Simulation summary

Formula & System & Functional & Remark & Result \\
\hline
indium zinc oxide (amorphous, 1 In per 5 Zn) & Zn atom (bonded to 4 O at 1.92 to 2.07 Å), pristine structure from quench run 3 & LAK on r2SCAN geometries & such values missed their lab check; a learned potential made the glass & ⁶⁷Zn quadrupole coupling constant (C_Q) 22.5 MHz \\
indium zinc oxide (amorphous, 1 In per 3 Zn) & Zn atom (bonded to 4 O at 1.86 to 2.48 Å), pristine structure from quench run 7 & LAK on r2SCAN geometries & such values missed their lab check; a learned potential made the glass & ⁶⁷Zn quadrupole coupling constant (C_Q) 39.9 MHz \\
amorphous InGaZnO_x (In/Ga/Zn molar ratio 2/1/3) & Zn atom (bonded to 4 O; 2.02 Å from the defect) at an O vacancy (charge +2; the missing O was bonded to 1 Ga and 2 Zn; nearest metals Zn at 2.0 Å, Ga at 2.4 Å, Zn at 2.7 Å, Zn at 2.8 Å and Ga at 3.3 Å) & LAK on r2SCAN geometries & such values missed their lab check; a learned potential made the glass; includes a lasting rearrangement of the glass & ⁶⁷Zn quadrupole coupling constant (C_Q) 27.0 MHz \\
indium zinc oxide (amorphous, 1 In per 2 Zn) & Zn atom (neighbours O at 1.97, 1.98 and 1.99 Å; H at 1.63 Å; nearest metal Zn at 2.85 Å; 1.63 Å from the defect) at an O vacancy holding one H (charge -1; as H on metal; the missing O was bonded to 5 Zn; nearest metals Zn at 1.8 Å, Zn at 1.9 Å, Zn at 2.1 Å, Zn at 2.2 Å and Zn at 2.3 Å) & HSE06 on r2SCAN geometries & such values missed their lab check; a learned potential made the glass; it may ionize in a larger cell; metals trap two of the electrons, and in HSE06 such forms are almost never as stable as charge +1; the sign means little, as η is near 1 & ⁶⁷Zn quadrupole coupling constant (C_Q) 15.5 MHz; asymmetry parameter of the nuclear quadrupole interaction 0.99 \\
a-InGaZnO$_4$ (cooling rate 3 K/ps) & Zn atom (bonded to 4 O at 1.90 to 2.11 Å), pristine structure from quench run 6 & r2SCAN with semicore states & such values missed their lab check; a learned potential made the glass & ⁶⁷Zn quadrupole coupling constant (C_Q) 26.0 MHz \\
indium zinc oxide (amorphous, 1 In per 1 Zn) & Zn atom (bonded to 4 O; 3.83 Å from the defect) at interstitial H (charge -1; as H on metal; nearest metals In at 1.8 Å, In at 1.9 Å, Zn at 2.9 Å, Zn at 3.0 Å and Zn at 3.2 Å) & LAK on r2SCAN geometries & such values missed their lab check; a learned potential made the glass; usually not the lowest form at this charge & ⁶⁷Zn quadrupole coupling constant (C_Q) 27.4 MHz \\
amorphous Ga-Zn oxide (Ga:Zn = 2:1) & Zn atom (bonded to 4 O at 1.98 to 2.23 Å), defect-free, quenched sample 7 & LAK on r2SCAN geometries & such values missed their lab check; a learned potential made the glass & ⁶⁷Zn quadrupole coupling constant (C_Q) 22.9 MHz \\
amorphous In-Ga-Zn oxide (In:Ga:Zn = 5:1:3) & Zn atom (neighbours O at 1.98, 2.02 and 2.04 Å; H at 1.70 Å; nearest metal Zn at 2.92 Å; 1.7 Å from the defect) at an O vacancy holding one H (charge +1; as H on metal; the missing O was bonded to 2 In and 2 Zn; nearest metals In at 1.9 Å, Zn at 2.0 Å, Zn at 2.4 Å, In at 2.6 Å and Ga at 3.5 Å) & HSE06 on r2SCAN geometries & such values missed their lab check; a learned potential made the glass & ⁶⁷Zn quadrupole coupling constant (C_Q) -14.7 MHz; asymmetry parameter of the nuclear quadrupole interaction 0.48 \\
amorphous Ga-Zn oxide (Ga:Zn = 1:2) & Zn atom (bonded to 4 O; 2.53 Å from the defect) at interstitial H (charge +1; as a hydroxyl; nearest metals Ga at 2.4 Å, Zn at 2.4 Å, Zn at 2.5 Å, Zn at 2.9 Å and Zn at 3.0 Å) & LAK on r2SCAN geometries & such values missed their lab check; a learned potential made the glass; includes a lasting rearrangement of the glass & ⁶⁷Zn quadrupole coupling constant (C_Q) 23.5 MHz \\
amorphous Ga-Zn oxide (Ga:Zn = 1:5) & Zn atom (bonded to 4 O; 2.48 Å from the defect) at interstitial H (charge +1; as a hydroxyl; nearest metals Ga at 2.4 Å, Zn at 2.4 Å, Zn at 2.5 Å, Ga at 2.6 Å and Zn at 2.7 Å) & LAK on r2SCAN geometries & such values missed their lab check; a learned potential made the glass & ⁶⁷Zn quadrupole coupling constant (C_Q) -20.2 MHz \\
amorphous In-Ga-Zn oxide (In:Ga:Zn = 4:2:3) & Zn atom (bonded to 4 O; 3.64 Å from the defect) at an O vacancy (charge 0; the missing O was bonded to 1 In, 1 Ga and 1 Zn; nearest metals Ga at 1.7 Å, Zn at 1.9 Å, In at 2.4 Å, Zn at 3.0 Å and Zn at 3.5 Å) & r2SCAN meta-GGA & such values missed their lab check; a learned potential made the glass & ⁶⁷Zn quadrupole coupling constant (C_Q) 26.6 MHz; asymmetry parameter of the nuclear quadrupole interaction 0.20 \\
amorphous InGaZnO_x (In/Ga/Zn molar ratio 1/3/6) & Zn atom (bonded to 4 O; 3.47 Å from the defect) at interstitial H (charge -1; as a hydroxyl; nearest metals Ga at 2.5 Å, Zn at 2.7 Å, Ga at 2.8 Å, Zn at 2.9 Å and In at 2.9 Å) & r2SCAN meta-GGA & such values missed their lab check; a learned potential made the glass; metals trap two of the electrons, and in HSE06 such forms are almost never as stable as charge +1; includes a lasting rearrangement of the glass & ⁶⁷Zn quadrupole coupling constant (C_Q) 18.7 MHz; asymmetry parameter of the nuclear quadrupole interaction 0.64 \\